Calculated properties

formula	symmetry	system	theory	remark	surface energy σ [J/m2]
LaO2	Amm2	(010) surface, 7.4 Å film	r2SCAN+D4	doubtful: it includes the strain energy of another functional's geometry	1.32
VAl₁₂ (001) surface	#204	film 7.5 angstroms in thickness	r2SCAN+rVV10	-	1.28
Sc2CuSe	Cmcm	(001) surface, 11.6 Å film	DFT-PBEsol	-	1.28
PbSnSe₂ (100) surface	#129	film 6.5 angstroms in thickness	rev-vdW-DF2	doubtful: it includes the strain energy of another functional's geometry	0.54
Ta₈Sn (110) surface	#139	film 20.8 angstroms in thickness	MACE-MPA-0 (machine-learned potential)	-	2.66
Sc₄HfAl₂ (0001) surface	#166	film 7.3 angstroms in thickness	DFT-PBEsol	-	1.29
ScNiSn (110) surface	#216	film 10.8 angstroms in thickness	DFT (LDA)	-	1.69
Mg₂LaPd (010) surface	#63	film 10.4 angstroms in thickness	PET-MAD-S 1.6 (machine-learned potential)	-	1.01